{"compound": "strontium nickel germanide (SrNi₂Ge)", "space_group": "#194", "method": "TASK", "remark": "not checked against measurements", "spin-summed Fermi surface area [Å⁻²]": 28.3, "average Fermi velocity [×10⁵ m/s]": 6.73, "electronic density of states at the Fermi energy, N(EF) [states/(eV atom)]": 0.511}
{"compound": "V3B2", "space_group": "P4/mbm", "method": "PBEsol", "remark": "not checked against measurements", "spin-summed Fermi surface area [Å⁻²]": 23.4, "average Fermi velocity [×10⁵ m/s]": 4.54, "electronic density of states at the Fermi energy, N(EF) [states/(eV atom)]": 0.328}
{"compound": "B2 RhBe", "method": "LAK", "remark": "not checked against measurements", "spin-summed Fermi surface area [Å⁻²]": 54.2, "average Fermi velocity [×10⁵ m/s]": 8.90, "electronic density of states at the Fermi energy, N(EF) [states/(eV atom)]": 0.584}
{"compound": "Li2Pd", "space_group": "P6/mmm", "method": "r²SCAN + SOC", "remark": "not checked against measurements; the lattice has imaginary phonons at 295 K in one or more functionals", "spin-summed Fermi surface area [Å⁻²]": 23.9, "average Fermi velocity [×10⁵ m/s]": 9.52, "electronic density of states at the Fermi energy, N(EF) [states/(eV atom)]": 0.227}
{"compound": "LiCu2Ge", "space_group": "Fm-3m", "method": "RPBE", "remark": "not checked against measurements", "spin-summed Fermi surface area [Å⁻²]": 31.0, "average Fermi velocity [×10⁵ m/s]": 10.5, "electronic density of states at the Fermi energy, N(EF) [states/(eV atom)]": 0.248}
{"compound": "D022 TaNi₃", "space_group": "#139", "method": "HSE06", "remark": "not checked against measurements", "spin-summed Fermi surface area [Å⁻²]": 22.8, "average Fermi velocity [×10⁵ m/s]": 6.86, "electronic density of states at the Fermi energy, N(EF) [states/(eV atom)]": 0.271}
{"compound": "C15 Al₂Sc", "method": "HSE06", "remark": "not checked against measurements", "spin-summed Fermi surface area [Å⁻²]": 21.8, "average Fermi velocity [×10⁵ m/s]": 6.01, "electronic density of states at the Fermi energy, N(EF) [states/(eV atom)]": 0.441}
{"compound": "L12 YIn₃", "method": "RPBE", "remark": "not checked against measurements", "spin-summed Fermi surface area [Å⁻²]": 26.2, "average Fermi velocity [×10⁵ m/s]": 9.01, "electronic density of states at the Fermi energy, N(EF) [states/(eV atom)]": 0.544}
{"compound": "Cu-Sn compound Cu₃Sn", "space_group": "#194", "method": "RPBE", "remark": "not checked against measurements", "spin-summed Fermi surface area [Å⁻²]": 29.0, "average Fermi velocity [×10⁵ m/s]": 10.1, "electronic density of states at the Fermi energy, N(EF) [states/(eV atom)]": 0.274}
{"compound": "CaZn2Al2", "space_group": "I4/mmm", "method": "TASK", "remark": "not checked against measurements", "spin-summed Fermi surface area [Å⁻²]": 25.6, "average Fermi velocity [×10⁵ m/s]": 10.3, "electronic density of states at the Fermi energy, N(EF) [states/(eV atom)]": 0.314}
{"compound": "L10 titanium aluminide", "method": "r²SCAN + SOC", "remark": "not checked against measurements", "spin-summed Fermi surface area [Å⁻²]": 33.7, "average Fermi velocity [×10⁵ m/s]": 4.66, "electronic density of states at the Fermi energy, N(EF) [states/(eV atom)]": 0.773}
{"compound": "PdAl2", "space_group": "Fm-3m", "method": "LAK", "remark": "not checked against measurements", "spin-summed Fermi surface area [Å⁻²]": 39.0, "average Fermi velocity [×10⁵ m/s]": 11.8, "electronic density of states at the Fermi energy, N(EF) [states/(eV atom)]": 0.364}